According to optB86b-vdW, carbon incorporated on the nitrogen sublattice in B3 Ba4 N6 Na1 in #229 (1 in 12) has a theoretical widest gap near the Fermi level of 1.603 eV and a theoretical gap between filled and empty levels of 0.000 eV.
According to HSE06, selenium incorporated on the chlorine sublattice (site 1 of 2) in Cl5 F1 Rb2 Re1 in #107 (1 in 20) has a lattice constant a of 7.275 Å, a lattice constant c of 9.759 Å, a mean distance from the doped site to its nearest neighbour of 2.217 Å and a change in volume per atom of 0.344 %.
According to PBE0, hafnium incorporated on the bismuth sublattice in Bi1 Li1 O3 in #161 (1 in 8) has a theoretical gap between filled and empty levels of 0.000 eV, a net spin moment of the cell of 1 μB and a largest spin moment on one atom of 0.222 μB.
At the HSE06 level, a neutral magnesium-on-zinc antisite defect (site 2 of 2) in Hg2 Mg1 S5 Zn2 in #160 (30-atom cell) shows a mean outward shift of the defect site's first shell of neighbours of 0.074 Å and a largest shift of a host atom of 0.080 Å.
According to HSE06, a neutral Cu vacancy (14-fold site) in SrCu12 in C2/m (26-atom cell) has a density of states within about 0.4 eV of the Fermi level of 0.253 states/eV per atom.
At the SG4 level, the (010) surface of Bi2InO4F in C2/m (8.5 Å film) shows an ionization potential of 5.46 eV.
At the PBEsol+DMFT level, Pt6Ni5P in Immm shows a largest lasting moment of a d shell in the paramagnet of 0.481 μB, a largest instantaneous moment of a d shell of 1.057 μB and a mass enhancement of the quasiparticles of 2.019.
At the BEEF-vdW level, a free-standing 2D crystal of Pb1 S2 Sn1 in #14 (1 layer) shows an ionization potential of 4.72 eV.
Measurements on Cr3Si (Pm-3n) find a formation enthalpy of -30 kcal/mol, or -0.325 eV/atom (298 K). According to MACE-MPA-0 (machine-learned potential), A15 Cr₃Si has a formation energy of -0.33 eV per atom.
According to PBEsol, iron incorporated on the manganese sublattice (14-fold site) in Mn12 Th1 in #139 (1 in 24) (remark: doubtful) has a lattice constant a of 8.314 Å and a lattice constant c of 4.513 Å.
At the HISS level, Ni2 Te2 Y7 in #44 shows a density of states within about 0.4 eV of the Fermi level of 0.609 states/eV per atom.
At the HSE06 level, the (100) surface of Y5AuSe4 in I4/m (18.1 Å film) shows a theoretical band gap of 0.00 eV.
At the PBEsol+DMFT level, the (11-20) surface of RuCo3 in P-6m2 (7.7 Å film) shows a largest lasting moment of a d shell in the paramagnet of 1.440 μB, a largest instantaneous moment of a d shell of 1.818 μB and a mass enhancement of the quasiparticles of 2.764.
According to HSE06, the Cu1 Mo1 Ni1(112̄0) surface in #187 (8.2 Å film) has a work function of 4.69 eV.
According to optPBE-vdW, Ba4 Cu1 Ir1 Zn2 in #187 has a density of states within about 0.4 eV of the Fermi level of 0.796 states/eV per atom.
At the r²SCAN+D3(BJ)-ATM+SOC level, Ag4Cu4Ti2SeS7 in Cm (far pair) (remark: doubtful: it includes the strain energy of another functional's geometry) shows an interaction energy of the pair (negative for attraction) of -0.004 eV.
According to HSE06, a neutral vacancy on the oxygen sublattice (site 1 of 3) in Ni1 O3 Si1 in #15 (40-atom cell) (remark: doubtful: the run may have ended in a false, metastable or unconverged electronic or spin state) has a largest shift of a host atom of 0.459 Å.
At the HSE06 level, zinc incorporated on the indium sublattice (site 2 of 2) in Au1 In3 Ti4 in #123 (1 in 12) (remark: doubtful: it includes the strain energy of another functional's geometry) shows a substitution energy of 0.19 eV.
According to PBEsol0, nitrogen incorporated on the phosphorus sublattice (next to 4 Ga) in Ga3 In1 P4 in #38 (1 in 16) has a theoretical widest gap near the Fermi level of 1.530 eV and a theoretical gap between filled and empty levels of 1.530 eV.
At the LDA level, zinc incorporated on the gold sublattice (6-fold site) in Au7 Cu1 In2 Sb2 in #69 (1 in 14) (remark: doubtful: it includes the strain energy of another functional's geometry) shows a substitution energy of 0.40 eV.
At the r2SCAN level, potassium incorporated on the barium sublattice (12-fold site) in Ba8 Ir1 Sr6 in #148 (1 in 16) shows a density of states within about 0.4 eV of the Fermi level of 1.208 states/eV per atom.
According to HSE06, nickel incorporated on the rhodium sublattice in Rh1 Si2 in #12 (1 in 12) (remark: doubtful) has a density of states within about 0.4 eV of the Fermi level of 0.183 states/eV per atom.
At the r2SCAN level, As1 In3 P2 in #9 shows a formation energy of -0.38 eV per atom.
At the r2SCAN level, a neutral Zr vacancy (13-fold site) in Zr6MnSn2 in P-62m (27-atom cell, from the pure elements) shows a formation energy of 2.51 eV.